{"compound": "In8Mg3Ca3", "space_group": "C2/m", "system": "Vac(Mg)^{0} defect (next to 4 In and 4 Mg), periodic cell with 28 atoms", "method": "PBEsol", "density of states within about 0.4 eV of the Fermi level [states/eV per atom]": 0.372}
{"compound": "Cu4NiRh", "space_group": "P4/mmm", "system": "(110) surface plane, 3.6 Å thin film", "method": "PBEsol", "work function [eV]": 4.96}